Computed values

DFT-r2SCAN gives the calcium tin nitride Ca9Sn3N2 (P-3m1) (at 300 K) a frequency below which heat is carried (50%) of 51 cm-1 and a frequency below which heat is carried (90%) of 132 cm-1.
DFT-r2SCAN predicts that matlockite-type strontium chloride fluoride (at 600 K) has a frequency below which heat is carried (50%) of 74 cm-1 and a frequency below which heat is carried (90%) of 229 cm-1.
DFT-r2SCAN gives rock salt magnesium monosulfide (Fm-3m) (at 300 K) a frequency below which heat is carried (50%) of 145 cm-1 and a frequency below which heat is carried (90%) of 249 cm-1.
DFT-r2SCAN predicts that the magnesium zinc tin oxide MgZnSnO4 (Imma) (at 300 K) has a frequency below which heat is carried (50%) of 66 cm-1 and a frequency below which heat is carried (90%) of 172 cm-1.
r2SCAN+U predicts that La2Ni2O5 (P42/m) (at 600 K) has a frequency below which heat is carried (50%) of 60 cm-1 and a frequency below which heat is carried (90%) of 251 cm-1.
r2SCAN+U predicts that Sr3LaMnCrO8 (Amm2) (at 600 K) has a frequency below which heat is carried (50%) of 65 cm-1 and a frequency below which heat is carried (90%) of 319 cm-1.
r2SCAN+U gives BaCoTeO6 (C2) (at 300 K) a frequency below which heat is carried (50%) of 62 cm-1 and a frequency below which heat is carried (90%) of 178 cm-1.
r2SCAN+rVV10 predicts that Tm2MgSe4 spinel (at 300 K) has a frequency below which heat is carried (50%) of 30 cm-1 and a frequency below which heat is carried (90%) of 75 cm-1.